Calculated properties

* Y3MgAg2 (P4/mmm): r2SCAN reflectance (450 nm) 45 %, reflectance (550 nm) 49 %, reflectance (633 nm) 52 %, reflectance (650 nm) 52 %
* tetragonal VNi4Pt4 (I4/mmm): r2SCAN reflectance (450 nm) 71 %, reflectance (550 nm) 72 %, reflectance (633 nm) 70 %, reflectance (650 nm) 70 %
* trigonal SrPdPt2Si2 (P-3m1): r2SCAN reflectance (450 nm) 47 %, reflectance (550 nm) 64 %, reflectance (633 nm) 64 %, reflectance (650 nm) 65 %
* Sr2PtZn2 (C2/m): r2SCAN reflectance (450 nm) 47 %, reflectance (550 nm) 55 %, reflectance (633 nm) 58 %, reflectance (650 nm) 59 %
* tetragonal Ta2Nb2Ru (I4/mmm): r2SCAN reflectance (450 nm) 56 %, reflectance (550 nm) 62 %, reflectance (633 nm) 64 %, reflectance (650 nm) 65 %
* MgZrZn2 (P4/mmm): r2SCAN reflectance (450 nm) 52 %, reflectance (550 nm) 47 %, reflectance (633 nm) 49 %, reflectance (650 nm) 48 %
* tetragonal YMgGa6 (P4/mmm): r2SCAN reflectance (450 nm) 79 %, reflectance (550 nm) 79 %, reflectance (633 nm) 80 %, reflectance (650 nm) 80 %
* tetragonal NiCuSn (P42/mmc): r2SCAN reflectance (450 nm) 46 %, reflectance (550 nm) 45 %, reflectance (633 nm) 44 %, reflectance (650 nm) 44 %
* Sr2Zn3In4Sn (P-4m2): r2SCAN reflectance (450 nm) 65 %, reflectance (550 nm) 58 %, reflectance (633 nm) 60 %, reflectance (650 nm) 61 %
* BaIrZn3 (Pm-3m): r2SCAN reflectance (450 nm) 37 %, reflectance (550 nm) 30 %, reflectance (633 nm) 23 %, reflectance (650 nm) 21 %
* monoclinic AuSn4Te2Se (P2/m): r2SCAN+rVV10 reflectance (450 nm) 69 %, reflectance (550 nm) 69 %, reflectance (633 nm) 67 %, reflectance (650 nm) 67 %
* tetragonal Sc2AsO2 (I4/mmm): r2SCAN reflectance (450 nm) 22 %, reflectance (550 nm) 11 %, reflectance (633 nm) 61 %, reflectance (650 nm) 63 %
* Ca5Au6In (Immm): r2SCAN reflectance (450 nm) 53 %, reflectance (550 nm) 62 %, reflectance (633 nm) 70 %, reflectance (650 nm) 71 %
* monoclinic La4BiAsTe2 (P2/m): r2SCAN+rVV10 reflectance (450 nm) 32 %, reflectance (550 nm) 30 %, reflectance (633 nm) 28 %, reflectance (650 nm) 27 %
* Ca2Au3In (Fmmm): r2SCAN reflectance (450 nm) 62 %, reflectance (550 nm) 56 %, reflectance (633 nm) 53 %, reflectance (650 nm) 57 %
* hexagonal SrIr6SiSb3 (P-6m2): r2SCAN reflectance (450 nm) 52 %, reflectance (550 nm) 49 %, reflectance (633 nm) 49 %, reflectance (650 nm) 49 %
* cubic V3Zn2C (P4132): r2SCAN reflectance (450 nm) 53 %, reflectance (550 nm) 52 %, reflectance (633 nm) 55 %, reflectance (650 nm) 56 %
* tetragonal ZrSiSb (P4/nmm): r2SCAN reflectance (450 nm) 51 %, reflectance (550 nm) 50 %, reflectance (633 nm) 44 %, reflectance (650 nm) 44 %
* tetragonal Sc3Sn2 (P4/mbm): r2SCAN reflectance (450 nm) 40 %, reflectance (550 nm) 45 %, reflectance (633 nm) 48 %, reflectance (650 nm) 49 %
* tetragonal Ca2HfRh4As3 (P-4m2): r2SCAN reflectance (450 nm) 44 %, reflectance (550 nm) 45 %, reflectance (633 nm) 45 %, reflectance (650 nm) 45 %
* monoclinic Y5CS5 (C2/m): r2SCAN reflectance (450 nm) 18 %, reflectance (550 nm) 22 %, reflectance (633 nm) 21 %, reflectance (650 nm) 20 %
* orthorhombic CaCoNi (Imma): r2SCAN reflectance (450 nm) 52 %, reflectance (550 nm) 60 %, reflectance (633 nm) 63 %, reflectance (650 nm) 63 %
* rhombohedral Pd4Cu3 (R-3m): r2SCAN reflectance (450 nm) 55 %, reflectance (550 nm) 61 %, reflectance (633 nm) 65 %, reflectance (650 nm) 66 %
* tetragonal Ru2AlGe (P4/mmm): r2SCAN reflectance (450 nm) 45 %, reflectance (550 nm) 36 %, reflectance (633 nm) 28 %, reflectance (650 nm) 26 %